Simulation summary

gas-phase reaction WOF4(SMe2) → WOF4 + Me2S
functional: ωB97M(2)//PBE0-D3(BJ)
remark: this method missed its lab check
BDE_298: 82.8 kJ mol⁻¹

an isolated pair of neutral B and Mo atoms, lowest electronic state found, relative to the separate atoms
functional: scalar-relativistic r²SCAN
remark: not checked against measurements
interaction potential at an internuclear distance of 1.5 Å: -0.130 eV
interaction potential at an internuclear distance of 1.6 Å: -1.287 eV

the gas-phase reaction Hf(NMe2)3(NEt2) → Hf(NMe2)3 + NEt2
functional: PBE0-D3(BJ)
remark: not checked against measurements
BDE_298: 373.2 kJ mol⁻¹
ΔrS(298 K, 1 bar): 195 J/(mol K)

diamond cubic Si [Fd-3m], interstitial C
functional: HSE
remark: a lower state may be missing; this method missed its lab check on levels
emission FWHM at room temperature for electron capture in charge state +1: 0.24 eV

4H-CSi, silicon-site cobalt, at the h site of Si, total magnetic moment 0 μ_B for q = +1 and 1 μ_B for q = 0
functional: r²SCAN
remark: such values missed their lab check
Franck–Condon energy EFC in final charge state +1, from the ground-state geometry of initial charge state 0: 0.30 eV
Huang-Rhys parameter for charge state +1, from the relaxed geometry of charge state 0: 4.5
ħΩ (charge +1, +1/0 configuration coordinate): 57 meV
Franck–Condon energy EFC in final charge state 0, from the ground-state geometry of initial charge state +1: 0.32 eV
Huang-Rhys parameter for charge state 0, from the relaxed geometry of charge state +1: 4.6
ħΩ (charge 0, +1/0 configuration coordinate): 60 meV

gas-phase reaction SiHCl3 → SiCl3 + H
functional: CCSD(T)//PBE0-D3(BJ)
BDE_298: 388.1 kJ mol⁻¹

amorphous SrTiO3, reaction Sr-O + H2O → Sr-OH + H-O of one molecule with one Sr-O bond, at one 2.65 Å bond picked as typical, with the attacked Sr bonded to 7 O, and the leaving O to 1 Ti and 3 Sr at angles of 101°, 116° and 125° to the bond
functional: rev-vdW-DF2 on r²SCAN+rVV10 geometries
remark: the same calculation in r2SCAN+rVV10 missed its lab check on reaction energies; a learned potential made the glass; other bonds change too; the search is unsure in glasses with a metal
E(product) − E(empty glass) − E(free molecule): -0.27 eV

rutile-type TiO2(110) slab with 2.6 HBr per nm² adsorbed on its originally bare surface, removal of one surface atom as H2O(g), periodic surface cell, 1.15 nm² in area
functional: r²SCAN+rVV10
remark: not checked against measurements; an upper bound; sensitive to the slab's thickness
ΔE_rem (minimum over sites found, any ligands supplied by the surface): 2.31 eV

dissociation of adsorbed CHNH into adsorbed CNH and H on Rh(111)
functional: RPBE//rev-vdW-DF2
barrier height from the adsorbed reactant to the transition state: 0.73 eV

a-SiO2 (4.1 OH/nm²), reaction O-H* + Ru(dmbd)(CO)3 → O-Ru(CO)3(dmbd·H)* (Ru(dmbd)(CO)3 = tricarbonyl(2,3-dimethylbutadiene)ruthenium) at a full inhibitor layer of bis(dimethylamino)dimethylsilane (bound by SiMe2(NMe2)2 + H* → SiC4H12N* + C2H7N; 2.1 per nm²), less one molecule per cell,, surface cell area 1.45 nm², p = 10 Pa
functional: transition-state theory on r²SCAN+rVV10
remark: not checked against measurements; one patch of a glass that a learned potential made; the reference layer relaxed to a lower form; the slab has a lower form; with estimated vibrations
log10 of the net rate per site in s⁻¹ at 150 °C, for this reaction in the absence of competing ones: -21.5
log10 of the net rate per site in s⁻¹ at 250 °C, for this reaction in the absence of competing ones: -18.1
log10 of the net rate per site in s⁻¹ at 350 °C, for this reaction in the absence of competing ones: -15.8

single iridium adatom on suspended monolayer PtS2 (1T polytype) without defects
functional: HSE06+rVV10 on r²SCAN+rVV10 geometries
remark: not checked against measurements
activation energy for penetration of the sheet from its lowest-energy site: 3.49 eV

O(2×2)/Ru(0001) surface with hcp-site O at 1/4 ML coverage, Mo atom (bonded to 6 F, and to O of the surface) of intact adsorbed MoF6, at a coverage of 0.99/nm²
functional: r²SCAN+rVV10
remark: partly dissociated, with a bond stretched by over 18%
smallest bond length d(Mo–F): 1.83 Å
longest Mo-F bond distance: 2.18 Å
distance from adsorbate Mo to the bonded surface O atom: 2.12 Å
z − z(top heavy atom of the adsorbate-free surface): 1.5 Å

single gas-phase pair of neutral K and Ga atoms, lowest-energy electronic solution found, vs. two non-interacting atoms
functional: scalar-relativistic ωB97M-V
remark: not checked against measurements
interaction potential at an internuclear distance of 1.8 Å: 5.412 eV
interaction potential at an internuclear distance of 2 Å: 2.764 eV
interaction potential at an internuclear distance of 2.2 Å: 1.302 eV
interaction potential at an internuclear distance of 2.4 Å: 0.508 eV
interaction potential at an internuclear distance of 2.6 Å: 0.116 eV
interaction potential at an internuclear distance of 2.8 Å: -0.211 eV

gas-phase dissociation Mo(CO)5(CNMe) → Mo(CO)5 + CNMe, CNMe: methyl isocyanide
functional: B2GP-PLYP-D3(BJ)//ωB97X-D3(BJ)
remark: not checked against measurements
ΔE_diss(0 K): 2.01 eV

initially bare α-MoO3(010), after replacing 1.5 O per nm² by 2 F each, 1.29 nm² cell
functional: r²SCAN+rVV10
remark: the slab may be too thin
change in the vacuum level from the unmodified surface, with potentials aligned deep in the slab: -0.08 eV

Ta [Im-3m, cubic], randomly distributed substitutional Si on Ta sites, concentration of 3.0 per 100 host sites
functional: LDA on PBEsol geometries
density of states at the Fermi level: 1.2 states/(eV atom)

single gas-phase pair of neutral Al and Cr atoms, most stable electronic state found within the spin-unrestricted approach
functional: scalar-relativistic r²SCAN
2M_S at R = 0.15 Å: 1
2M_S at R = 0.2 Å: 1
2M_S at R = 0.25 Å: 1
2M_S at R = 0.35 Å: 1
2M_S at R = 0.4 Å: 1
2M_S at R = 0.45 Å: 1

gas-phase reaction MoO(OH)4 → MoO(OH)3 + OH
functional: a collision-limit estimate on ωB97M(2)//PBE0-D3(BJ)
remark: not checked against measurements
upper-limit estimate of log10(k∞ / s⁻¹) at T = 200 °C: -15.0
upper-limit estimate of log10(k∞ / s⁻¹) at T = 300 °C: -9.1
upper-limit estimate of log10(k∞ / s⁻¹) at T = 400 °C: -5.0

(0001) surface of β-Si3N4 bearing 6.0 NH2 and 6.0 NH per square nanometer, band of the N-H stretch of hydrogen-bonded NH bonded to two Si (one mode per cell) at the reacting site after the step N-H* + SiMe3(NMe2) → N-SiMe2(NMe2)* + CH4, computational cell 1.5 nm² in area
functional: GGA-PBEsol
remark: such values missed their lab check in r2SCAN+rVV10; the product may have lower forms
harmonic vibrational frequency: 3123 cm^-1

fluorinated monoclinic HfO2(-111) surface at a F coverage of 18.3 nm⁻², etch step *HfF4 + HCl(g) → *HfF4-Cl + H (on 1 O) (HCl splitting its H-Cl bond), 1.31 nm² cell, Hf site starting with 1.96, 1.98 and 2.22 Å bonds to O and 2.01, 2.05, 2.14 and 2.34 Å bonds to F
functional: HSE06-D3(BJ)//r²SCAN+rVV10
remark: not checked against measurements; the surface is metastable, as it has a lower form
reaction barrier with respect to the adsorbed reactant: 1.17 eV
transition-state energy relative to the separated reactants: 0.74 eV
reverse barrier: 0.08 eV
Ea,overall (largest rise from any state to a later one): 1.17 eV

Mo(110)-(2×1)-O (θ = 1/2, 3-fold hollow sites), O atom (bonded to C, and to Mo of the surface) of intact adsorbed tricarbonyl(2,3-dimethylbutadiene)ruthenium, at a coverage of 0.89/nm²
functional: r²SCAN+rVV10
remark: at best metastable, as a reacted form is lower
O-C bond distance: 1.25 Å
distance from adsorbate O to the bonded surface Mo atom: 2.21 Å
z − z(top heavy atom of the adsorbate-free surface): 1.1 Å

formation of Si(OH)(OCH3)2(CH2CH2CH3) and CH3OH from Si(OCH3)3(CH2CH2CH3) and H2O in aqueous solution, 1 mol dm⁻³ in pure water, undissociated forms, no explicit solvent
functional: LC-ωPBE-D3(BJ)/SMD//B3LYP-D4
remark: checked against only a few measurements
reaction Gibbs energy ΔrG at 25 °C: -8.4 kJ mol⁻¹

clean Cu(111) surface, MoO2Cl2 adsorbed on a full inhibitor layer of pyridine (bound by pyridine → C5H4N* + ½ H2; 4.7 per nm²), 1.48 nm² of surface per supercell
functional: transition-state theory on optB88-vdW//r²SCAN+rVV10
remark: not checked against measurements; the adsorbed precursor is ionized, so this holds only at about one per cell; with estimated vibrations
kB T² d ln k_des/dT for molecular desorption at 400 °C: 1.09 eV
log10(k_des/s⁻¹) for molecular desorption at 250 °C: 5.9
log10(k_des/s⁻¹) for molecular desorption at 400 °C: 8.3
log10(k_des/s⁻¹) for molecular desorption at 550 °C: 9.8

low-density amorphous InGaZnO4 (5.24 g/cm³), O atom (bonded to 2 In and 2 Zn; 3.54 Å from the defect) at interstitial H (charge -1; as a hydroxyl; nearest metals Zn at 2.4 Å, In at 2.7 Å, Zn at 2.8 Å, In at 2.9 Å and In at 2.9 Å)
functional: r²SCAN
remark: such values missed their lab check; a learned potential made the glass; it may ionize in a larger cell; metals trap two of the electrons, and in HSE06 such forms are almost never as stable as charge +1; the sign means little, as η is near 1
¹⁷O QCC (C_Q): 1.77 MHz
ηQ: 0.90